- GaAl3P2As2 in Amm2, Sn substituting for As, 1 in 8: DD-r2SCANH calculated electronic gap between occupied and empty levels 0.000 eV
- hexagonal strontium telluride (SrTe) in P63/mmc, (10-10) surface, 4.0-Å-thick slab: GGA-PBEsol surface energy σ 0.44 J/m^2
- trigonal Rb2NaRhBr6(11-20) surface in P-3m1, 11.0-Å-thick slab: r2SCAN+SOC (remark: doubtful: it includes the strain energy of another functional's geometry) surface energy σ 0.15 J/m^2
- cubic PdNiZnIn(110) surface in F-43m, 6.5-Å-thick slab: r²SCAN electronic DOS in a window of about ±0.2 eV centered on the Fermi energy 0.488 states/eV per atom
- hexagonal Nb5BGe3 in P63/mcm, neutral germanium vacancy defect, 36-atom supercell: HSE06 electronic DOS in a window of about ±0.4 eV centered on the Fermi energy 0.391 states/eV per atom
- tetragonal Y2CoNiB2N2 in P-4m2: GGA-PBEsol electronic DOS in a window of about ±0.4 eV centered on the Fermi energy 0.316 states/eV per atom
- Mg2Pd3Sn2 in R3m, (11-20) surface, 4.5 Å film: HSE06 (remark: doubtful: it includes the strain energy of another functional's geometry) surface energy σ 0.96 J/m^2
- orthorhombic gadolinium(III) telluride (Gd2Te3) in Pnma, (001) surface, 11.6-Å-thick slab: LDA+U net spin moment 2.80 μB/atom
- cubic lead diselenide (PbSe2) in Pa-3: HSE12 calculated E_g 1.06 eV
- Nb3S4 in P63/m, Sb substituting for Nb, 1 in 12: r²SCAN unit cell dimension a 9.688 Å, length of lattice vector c 3.438 Å, mean dopant-site bond length (CN = 8) 2.852 Å, relative change in mean atomic volume 4.634 %
- Zr5Pb3O in P63/mcm, neutral Zr vacancy (17-fold site), 36-atom cell, from the pure elements: SevenNet-0 (machine-learned potential) E_f 1.13 eV
- TaPt in Pmma: MS0 electronic DOS in a window of about ±0.2 eV centered on the Fermi energy 0.754 states/eV per atom, ⟨v_F⟩ 4.068 10⁵ m/s
- monoclinic Rh2CuAl8 in C2/m, neutral copper antisite on the rhodium site, 33-atom supercell, elemental reference states: r2SCAN+rVV10+SOC E_f 2.04 eV
- tetragonal FeCo2Pt in P4/mmm, neutral cobalt antisite on the platinum site, 32-atom supercell, elemental reference states: r²SCAN E_f 0.78 eV
- cubic LiTiIrSn in F-43m: r2SCANh calculated E_g 1.82 eV
- TaW2Mo in F-43m, neutral Mo vacancy, 32-atom cell, from the pure elements: GGA-PBEsol E_f 3.83 eV